Calculated properties

dehydrated amorphous SiO₂ with strained, exposed Si sites and 1.4 free OH/nm², N atom (in C9H24N3Zr; bonded to 2 C and Zr, and to Si of the surface) of reacted Zr(NEtMe)4 (split into C9H24N3Zr (on O and Si) and C3H8N (on Si)), 0.69 nm⁻² coverage / r²SCAN ΔSCF on r²SCAN+rVV10 geometries (remark: not checked against measurements; one small patch, and a learned potential made the glass; the surface is metastable, as it has a lower form; other products may be lower) / ΔE_B(N 1s) relative to N bound to 2 C and Zr in TEMAZr vapor 2.02 eV / initial-state part of the N 1s shift (relative to N bonded to 2 C and Zr in gaseous Zr(NEtMe)4) 2.40 eV / final-state (screening) part of the N 1s shift (relative to N bonded to 2 C and Zr in gaseous Zr(NEtMe)4) -0.38 eV
β-Si₃N₄ [P6₃/m, #176], defect pair of substitutional carbon on the nitrogen site and a nitrogen vacancy defect, charge 0, on the N site with 3 Si at 1.73 Å and the N site with 3 Si at 1.73 to 1.74 Å, atom: N with 3 Si at 1.70 to 1.75 Å, 2.9 Å from the defect / HSE06 ΔSCF on r²SCAN geometries (remark: such values missed their lab check) / N 1s XPS chemical shift vs. the equivalent site in the defect-free crystal 0.26 eV / N 1s XPS chemical shift vs. the mean of all nitrogen sites in the defect-free crystal 0.36 eV